Simulation summary

Calculations on Sc4Cu4O4SSe3 (P4mm, #99) with optB86b-vdW (remark: doubtful) yield a hole mass (harmonic mean over directions) of 0.580 m_e. Calculations on Li2SiSe3 (Imm2, #44) with r2SCAN yield a hole mass (harmonic mean over directions) of 0.875 m_e. With LDA, we obtain for Na2KAt3 (P-3m1, #164) a hole mass (harmonic mean over directions) of 0.592 m_e. With PBEsol, we obtain for Y4Cu4O4SSe3 (P4mm, #99) a hole mass (harmonic mean over directions) of 0.575 m_e, a shear modulus (Hill average) of 41.95 GPa, a Young's modulus (Hill average) of 109.6 GPa, an elastic constant C11 of 175.1 GPa and an elastic constant C12 of 75.44 GPa. With r2SCAN, we obtain for ordered Ca4NPTe0.5Se0.5 (Amm2, #38) a hole mass (harmonic mean over directions) of 0.378 m_e and a highest zone-centre vibration of the computed cell of 516.8 cm⁻¹. Calculations on Pb2SnSSe2 (P-3m1, #164) with HISS (remark: doubtful) yield a hole mass (harmonic mean over directions) of 0.104 m_e. Calculations on NaYAs2O7 (C2) with WC (remark: doubtful) yield a hole mass (harmonic mean over directions) of 3.849 m_e. With PBEsol, we obtain for B2Ga2Al3As7 (R3m) (remark: doubtful: the gap is so narrow that the bands may be inverted) a hole mass (harmonic mean over directions) of 0.132 m_e. With r2SCAN, we obtain for Sr2YInAg2Se6 (Cm) (remark: doubtful: this method may have relaxed the cell to another structure than the given one) a hole mass (harmonic mean over directions) of 0.369 m_e. Calculations on LuScTi2O7 (C2, #5) with r2SCAN (remark: doubtful) yield a hole mass (harmonic mean over directions) of 1.864 m_e. Calculations on Ag2CaSiTe4 (I-42m) with r2SCAN yield a hole mass (harmonic mean over directions) of 0.446 m_e. With PBEsol, we obtain for BaBeSnO4 (Cm, #8) a hole mass (harmonic mean over directions) of 2.661 m_e. Calculations on Li2BaSe2 (I4/mmm, #139) with PBEsol+D3(BJ) yield a hole mass (harmonic mean over directions) of 0.522 m_e. Calculations on Li2CdGeSe2Te2 (C2) with LDA yield a hole mass (harmonic mean over directions) of 0.453 m_e. Calculations on Cs4Ca2Te3S (Cm) with r2SCAN yield a hole mass (harmonic mean over directions) of 1.297 m_e, a highest zone-centre vibration of the computed cell of 278.4 cm⁻¹ and an energy of mixing from Cs2CaTe2 and Cs2CaS2 in the Ibam structure of 4.105 meV/atom. With r2SCAN, we obtain for ordered ZnSe0.25Te0.75 (P3m1, #156) a hole mass (harmonic mean over directions) of 0.278 m_e. With WC, we obtain for ordered Cs0.5Rb0.5AuF4 (Imm2, #44) a hole mass (harmonic mean over directions) of 2.328 m_e and a highest zone-centre vibration of the computed cell of 573.5 cm⁻¹. With rVV10, we obtain for Sc2H2FBr3 (P3m1, #156) a hole mass (harmonic mean over directions) of 1.466 m_e, a shear modulus (Hill average) of 19.39 GPa, a Young's modulus (Hill average) of 49.94 GPa, an elastic constant C11 of 126.2 GPa and an elastic constant C12 of 45.43 GPa. Calculations on SnN3Cl (P21/m, #11) with r2SCAN yield a hole mass (harmonic mean over directions) of 0.800 m_e. With r2SCAN, we obtain for CsBiSTe (R3m) (remark: doubtful) a hole mass (harmonic mean over directions) of 0.702 m_e. With r2SCAN+D3(BJ)-ATM, we obtain for Na2LiInBr2Cl4 (P1) (remark: doubtful) a hole mass (harmonic mean over directions) of 4.213 m_e. With HSE06, we obtain for LiLaNCl (R3m, #160) (remark: doubtful) a hole mass (harmonic mean over directions) of 1.229 m_e. With r2SCAN+rVV10+SOC, we obtain for HfZrSnS6 (Cm, #8) a hole mass (harmonic mean over directions) of 0.910 m_e. With r2SCAN-L, we obtain for CaMgGe (P4/nmm, #129) (remark: doubtful: the gap is so narrow that the bands may be inverted) a hole mass (harmonic mean over directions) of 0.225 m_e. With LDA, we obtain for Cu2Ga2STe3 (C2) a hole mass (harmonic mean over directions) of 0.135 m_e. With HISS, we obtain for SrYAgSe3 (Cmcm, #63) a hole mass (harmonic mean over directions) of 0.461 m_e. Calculations on CuAl4InO8 (R3m, #160) with AM05 (remark: doubtful) yield a hole mass (harmonic mean over directions) of 4.850 m_e. With TASK, we obtain for ScTaN2O (Fmm2) (remark: doubtful) a hole mass (harmonic mean over directions) of 1.185 m_e. Calculations on CuHg2GaS4 (I-4, #82) with PBEsol+U (remark: doubtful: the gap is so narrow that the bands may be inverted) yield a hole mass (harmonic mean over directions) of 0.124 m_e. Calculations on BaSeSO6 (R3, #146) with HSE06+D3(BJ) yield a hole mass (harmonic mean over directions) of 2.207 m_e, a shear modulus (Hill average) of 3.56 GPa, a Young's modulus (Hill average) of 9.41 GPa, an elastic constant C11 of 25.81 GPa, an elastic constant C12 of 18.30 GPa and an elastic constant C13 of -1.39 GPa. With HISS, we obtain for Cu2HgSnTe3Se (Cm, #8) a hole mass (harmonic mean over directions) of 0.182 m_e and an energy of mixing from Cu2HgSnTe4 and Cu2HgSnSe4 in the I-42m structure of 8.701 meV/atom. With HSE03, we obtain for KNa2TlBrCl3 (Pm, #6) a hole mass (harmonic mean over directions) of 1.325 m_e, a shear modulus (Hill average) of 9.83 GPa, a Young's modulus (Hill average) of 25.27 GPa, a highest zone-centre vibration of the computed cell of 165.3 cm⁻¹, an energy of mixing from KNa2TlCl4 and KNa2TlBr4 in the P2/m structure of 3.140 meV/atom and a Poisson's ratio (Hill average) of 0.285.